Calculated properties

Compound	Symmetry	Functional	Result
RhBe2	I4/mmm, tetragonal	PBEsol	logarithmic mean energy of the phonons that couple 29.2 meV; London penetration depth without defects 37 nm; coherence length without defects 5450 nm; product of λ and the phonons' mean square energy 578 meV²
CsCl-type LuHg	Pm-3m	PBEsol	logarithmic mean energy of the phonons that couple 7.4 meV; London penetration depth without defects 46 nm; coherence length without defects 2881 nm; product of λ and the phonons' mean square energy 33 meV²
LaThPt2Si2	P-6m2, hexagonal	PBEsol	logarithmic mean energy of the phonons that couple 9.5 meV; London penetration depth without defects 75 nm; coherence length without defects 44 nm; spread of the superconducting gap over the Fermi surface 41 %; product of λ and the phonons' mean square energy 192 meV²
Pd2AgH2	P-3m1, trigonal	PBEsol	logarithmic mean energy of the phonons that couple 14.7 meV; London penetration depth without defects 37 nm; coherence length without defects 2452 nm; product of λ and the phonons' mean square energy 1317 meV²
YSc2S3	P63/mmc, hexagonal	PBEsol	logarithmic mean energy of the phonons that couple 20.8 meV; London penetration depth without defects 61 nm; coherence length without defects 275 nm; spread of the superconducting gap over the Fermi surface 42 %; product of λ and the phonons' mean square energy 294 meV²
PdAu2	Immm, orthorhombic	PBEsol	logarithmic mean energy of the phonons that couple 12.5 meV; product of λ and the phonons' mean square energy 17 meV²
Nb3H	I-4m2, tetragonal	PBEsol	logarithmic mean energy of the phonons that couple 16.4 meV; London penetration depth without defects 41 nm; coherence length without defects 121 nm; spread of the superconducting gap over the Fermi surface 35 %; product of λ and the phonons' mean square energy 671 meV²
TlPbSe2	P4/mmm	PBEsol	logarithmic mean energy of the phonons that couple 6.7 meV; London penetration depth without defects 81 nm; coherence length without defects 34 nm; spread of the superconducting gap over the Fermi surface 70 %; product of λ and the phonons' mean square energy 89 meV²
Pd6SiAs2	P-62m, hexagonal	PBEsol	logarithmic mean energy of the phonons that couple 10.5 meV; London penetration depth without defects 59 nm; coherence length without defects 821 nm; product of λ and the phonons' mean square energy 100 meV²
NaSrBe2Ge2	P63/mmc, hexagonal	PBEsol	logarithmic mean energy of the phonons that couple 20.2 meV; London penetration depth without defects 63 nm; coherence length without defects 431 nm; spread of the superconducting gap over the Fermi surface 108 %; product of λ and the phonons' mean square energy 485 meV²
LaPd2B2C	I4/mmm, tetragonal	PBEsol	logarithmic mean energy of the phonons that couple 20.9 meV; London penetration depth without defects 49 nm; coherence length without defects 611 nm; spread of the superconducting gap over the Fermi surface 91 %; product of λ and the phonons' mean square energy 547 meV²
SrLuAu4	P4/mmm, tetragonal	PBEsol	logarithmic mean energy of the phonons that couple 8.1 meV; product of λ and the phonons' mean square energy 25 meV²